Task: estimate the DFT-PBEsol result for the (011) SiW2 surface (Fddd, No. 70).
Answer: E_vac − EF 4.39 eV

Q: What does DFT (r2SCAN) give for the (112) CuSi2Ti2 surface (C2/m, No. 12)?
A: The γ_surf is 1.88 J m-2.

Q: What does DFT (r2SCAN) give for Ba8Nb4O24Ti3 (P3m1, No. 156)?
A: The computed band gap is 2.50 eV.

Task: estimate the DFT (r2SCAN) result for the (10-10) Al8MgPd6 surface (R-3, No. 148).
Answer: γ_surf 1.42 J m-2

Task: estimate the DFT (r2SCAN) result for Cu2GeS2Te (Cc, No. 9).
Answer: ρ 5.18 g cm⁻³, energy relative to competing phases 64 meV/atom and E_coh 3.57 eV atom⁻¹

Q: What does r2SCAN+rVV10 give for PtBi2 (P31m)?
A: The modulus of rigidity (G) is 20 GPa and the Young's modulus (Y) is 54 GPa.

Task: estimate the DFT (r2SCAN) result for the (116) CuMg2Zr surface (I4/mmm, No. 139).
Answer: E_vac − EF 3.66 eV

Q: What does DFT (r2SCAN) give for BaO7SrTa2 (Immm, No. 71)?
A: The ρ is 7.31 g cm⁻³, the energy relative to competing phases is -12 meV/atom and the E_coh is 6.93 eV atom⁻¹.

Q: What does DFT (r2SCAN) give for the (100) CeRhRu surface (Imma, No. 74)?
A: The E_vac − EF is 3.33 eV.

Q: What does DFT (r2SCAN) give for B2Fe5 (C2/c, No. 15)?
A: The mean atomic volume is 9.8 Å3/atom.

Task: estimate the r2SCANh result for Ag16Cd8S32Si7Zr (Cm, No. 8).
Answer: magnetic moment 0.00 μ_B/atom

Task: estimate the DFT (r2SCAN) result for OsPt8Ga7Sn8 (F-43m).
Answer: mean atomic volume 19.8 Å3/atom

Q: What does RPBE give for the (01-12) In3Te2 surface (R-3m, No. 166)?
A: The γ_surf is 0.13 J m-2.

Task: estimate the DFT (r2SCAN) result for the (100) K2MgS4Sn surface (I-4, No. 82).
Answer: ionization energy 6.13 eV

Task: estimate the DFT (r2SCAN) result for the (110) Mn3Sn surface (Pm-3m, No. 221).
Answer: E_vac − EF 3.87 eV

Task: estimate the DFT (r2SCAN) result for RbLaW2O8 (C2/m).
Answer: ρ 6.77 g cm⁻³, energy relative to competing phases -25 meV/atom and E_coh 6.38 eV atom⁻¹

Task: estimate the OFR2 result for MnSi2 (P4/mmm, No. 123).
Answer: largest atom-resolved magnetic moment 0.64 μ_B, magnetization 0.00 T, magnitude of the spin polarisation P at the Fermi energy 0.00 % and magnetic energy difference ΔE = E_other − EFM (lowest-energy other order) -12 meV per magnetic atom

Q: What does DFT (r2SCAN) give for In3N2Y7 (Cmmm, No. 65)?
A: The bulk elastic modulus is 77 GPa.

Task: estimate the r2SCAN+rVV10 result for the (11-20) ordered HgSe0.75S0.25 surface (P3221, No. 154).
Answer: γ_surf 0.36 J m-2

Q: What does DFT (r2SCAN) give for BNi2 (I4/mcm, No. 140) (face: (0 0 1), rich: Ni)?
A: The γ_(001) (most stable termination, Ni-rich limit) is 2.51 J m-2.

Task: estimate the DFT (r2SCAN) result for O6Sc3V (Ia-3, No. 206).
Answer: enthalpy of formation -3.54 eV atom⁻¹

Q: What does DFT (r2SCAN) give for Ag32N (Pm-3m) (no spin)?
A: The ρ is 10.20 g cm⁻³, the E_coh is 2.83 eV atom⁻¹ and the electronic density of states at the Fermi level N(EF) is 0.288 per eV per atom.

Q: What does hybrid DFT (HSE06) give for AlAsCdSe (R3m, No. 160)?
A: The mean atomic volume is 25.5 Å3/atom.

Task: estimate the DFT (r2SCAN) result for the (010) orthorhombic BaO3Pb surface.
Answer: γ_surf 0.90 J m-2